Simulation summary

amorphous Ga-Zn mixed oxide with a molar Ga-to-Zn ratio of 1:1, O atom (neighbours Ga at 1.91 Å (which has 4 O), Zn at 2.01 Å (5 O), Zn at 2.03 Å (4 O), Zn at 2.09 Å (4 O); 3.14 Å from the defect) at an O vacancy holding two H (charge 0; as two H on metals; the missing O was bonded to 2 Ga and 1 Zn; nearest metals Ga at 1.7 Å, Ga at 2.9 Å, Ga at 3.1 Å, Zn at 3.6 Å and Ga at 3.7 Å) by HSE06 ΔSCF on r2SCAN geometries (remark: not checked against measurements; a learned potential made the glass; includes a lasting rearrangement of the glass) => ΔEB(O 1s) with respect to the pristine-film O average 0.57 eV
fluorinated anatase TiO2(101), with 5.2 terminal F and 5.2 bridging F per nm², O atom (bonded to H and C; donating an H bond to F) of intact adsorbed HCOOH, coverage 0.86 per nm² by PBEsol ΔSCF on r2SCAN+rVV10 geometries (remark: not checked against measurements) => O 1s BE shift (ref. O bound to H and C in HCOOH gas) 0.00 eV
amorphous 1:2:1 indium-gallium-zinc oxide, O atom (of a hydroxyl; neighbours Ga at 1.90 Å (which has 4 O), Ga at 1.95 Å (5 O); H at 0.967 Å; 0.97 Å from the defect) at interstitial H (charge +1; as a hydroxyl; nearest metals Ga at 2.4 Å, Ga at 2.5 Å, Zn at 2.9 Å, In at 3.1 Å and Ga at 3.2 Å) by HSE06 ΔSCF on r2SCAN geometries (remark: a learned potential made the glass; without the cell's charged background, about 0.2 eV higher per unit of positive charge) => ΔEB(O 1s) with respect to the pristine-film O average 2.24 eV
amorphous In-Ga mixed oxide with a molar In-to-Ga ratio of 1:5, O atom (neighbours Ga at 1.88 Å (which has 4 O), Ga at 1.90 Å (5 O), Ga at 1.91 Å (5 O)), defect-free, quenched sample 8 by r2SCAN ΔSCF (remark: not checked against measurements; a learned potential made the glass) => ΔEB(O 1s) with respect to the pristine-film O average 0.57 eV